DFT results

[vdW-DF2] BaLuCuS2Se (Cmcm): theoretical band gap Eg = 1.15 eV
[PBEsol] La2PtNi (Pmc2_1): theoretical band gap Eg = 0.00 eV
[r2SCAN] K2Cd2STeSe (Cm): theoretical band gap Eg = 1.83 eV
[TPSSh] SiO2 (P2_12_12_1), under biaxial strain of +2% in the (010) plane: theoretical band gap Eg = 7.02 eV [lab value: unstrained SiO2 (amorphous, fused silica): band gap 9.0 eV (298 K)]
[HISS] V4O9 (Pnma), uniaxial [010] strain of +0.5% (remark: doubtful): theoretical band gap Eg = 1.91 eV
[HSE06+D3(BJ)] In2Te3 (P3m1): theoretical band gap Eg = 0.00 eV [lab value: In2Te3 (F-43m): band gap 1.0 eV (298 K)]
[HSEsol] CaMg5As4 (P-3m1): theoretical band gap Eg = 1.61 eV
[HSE06] Ag5Au2 (I4/mmm), ε_biax = +2% in the (100) plane, all other strains zero: theoretical band gap Eg = 0.00 eV